Sr3LaMn2W2O12 (space group P1) was studied in r2SCAN+U, where its hole effective mass at 3° from the c axis equals 4.0 m₀ and its effective mass of holes at an angle of 4° to [1−10] equals 11 m₀.
Within r2SCAN+U+rVV10, CuNiI4 (space group C2) is found to have a mh* along c of 0.93 m₀, a hole effective mass along the b axis of 3.2 m₀ and a hole effective mass perpendicular to the bc plane of 5.0 m₀.
Within r2SCAN+rVV10, K4CdCl6 (space group R-3c) is found to have a hole eff. mass (ab plane) of 4.8 m₀ and a mh* along c of 6.2 m₀.
Within r2SCAN+rVV10, Ba2MgNpS5 (space group Cmc21) is found to have a hole effective mass along a of 2.9 m₀, a hole effective mass along the b axis of 12 m₀ and a mh* along c of 37 m₀.
LiCoP3O9 (space group P212121) was studied in r2SCAN+U, where its mh* along c equals 5.8 m₀, its hole effective mass along the b axis equals 6.2 m₀ and its hole effective mass along a equals 10 m₀.
Within r2SCAN+rVV10, Fr2MnSe2 (space group Ibam) is found to have a mh* along c of 2.9 m₀, a hole effective mass along a of 8.7 m₀ and a hole effective mass along the b axis of 36 m₀.
Sc2S3 (space group Fddd) was studied in DFT (r2SCAN), where its hole effective mass along the b axis equals 0.72 m₀, its hole effective mass along a equals 0.80 m₀ and its mh* along c equals 0.87 m₀.
Within DFT (r2SCAN), scheelite-type CsTcO4 (space group I41/a) is found to have a hole eff. mass (ab plane) of 11 m₀ and a mh* along c of 22 m₀.
Within r2SCAN+rVV10, CsK2Au3Bi2 (space group R-3m) is found to have a hole eff. mass (ab plane) of 0.53 m₀ and a mh* along c of 0.21 m₀.
Within r2SCAN+U, VOF2 (space group P2) is found to have a hole effective mass at 15° from the a axis of 47 m₀.
Within r2SCAN+rVV10, C16H14I2N2 (space group P21/c) is found to have a hole effective mass along the b axis of 1.8 m₀, a hole effective mass at 4° from the c axis of 3.2 m₀ and a hole effective mass at 4 degrees from the direction perpendicular to the bc plane of 14 m₀.
Mg2NbN3 (space group C2/c) was studied in DFT (r2SCAN), where its m*h (∥ [10−1]) equals 0.46 m₀, its hole effective mass at 23° from the c* axis equals 0.79 m₀ and its hole effective mass along the b axis equals 1.4 m₀.
Within r2SCAN+U, RbKUBr6 (space group P-31c) is found to have a hole eff. mass (ab plane) of 43 m₀ and a mh* along c of 44 m₀.
Within r2SCAN+rVV10, AgVP2Se6 (space group P1) is found to have an effective hole mass along a direction 21 degrees from the crystallographic b axis of 0.71 m₀, a hole effective mass at 17° from the c axis of 1.2 m₀ and a hole effective mass at 21 degrees from the direction perpendicular to the bc plane of 3.3 m₀.
Sr3MnO5 (space group I4/mcm) was studied in r2SCAN+U, where its hole eff. mass (ab plane) equals 6.7 m₀ and its mh* along c equals 1.9 m₀.
Within r2SCAN+rVV10, C11H9N5O6 (space group P-1) is found to have a hole effective mass along the b axis of 2.8 m₀ and a hole effective mass at 10° from the c axis of 30 m₀.